We ran r2SCAN meta-GGA on orthorhombic Mg₂Cu [Fddd] and found that its D_calc is 3.50 g/cc, its decomposition energy ΔE_d (compound minus competing phases) is -32 meV atom⁻¹, its atomization energy per atom is 2.53 eV atom⁻¹ and its total density of states (TDOS) at E_F is 0.28 per eV per atom.
Measurements on CaCr2O4 (phase not stated) find a density of 4.8 g/cm³ (pycnometry). When orthorhombic CaCr₂O₄ [Cmcm] is calculated with r2SCAN+U, the D_calc is 4.79 g/cc.
When triclinic Hf₂Ta₂O₉ [P1̄] is calculated with r2SCAN meta-GGA, the E_form is -3.4 eV atom⁻¹.
We ran r2SCAN+rVV10 on hexagonal CaHSBr [P6₃mc] and found that its calculated band gap is 4.5 eV.